DFT results

the reaction CH2NH* → CH2N* + H* on Co/Si-terminated CoSi(100)
functional: harmonic transition-state theory on r²SCAN+rVV10//rev-vdW-DF2
remark: the same calculation in rev-vdW-DF2 missed its lab check on barriers; the slab's lower magnetic state isn't used
log10 of the forward rate constant in s⁻¹ (200 °C): -0.6
log10 of the forward rate constant in s⁻¹ (300 °C): 1.8
log10 of the forward rate constant in s⁻¹ (400 °C): 3.6
log10 of the backward rate constant in s⁻¹ (300 °C, per site at unit coverages): 6.0
log10 of the reaction probability per collision from the gas (300 °C): 0.0

gas-phase ligand-exchange reaction TiF4 + AlH3 → TiHF3 + AlH2F
functional: ωB97X-D3(BJ)
Ti-F distance (reacting bond in the first reactant): 1.74 Å
Ti-F Mayer bond order (reacting bond in the first reactant): 0.98
Hirshfeld charge on the Ti in the first reactant: 0.84 e
Al-H distance (reacting bond in the second reactant): 1.59 Å
Al-H Mayer bond order (reacting bond in the second reactant): 0.95
Hirshfeld charge on the Al in the second reactant: 0.49 e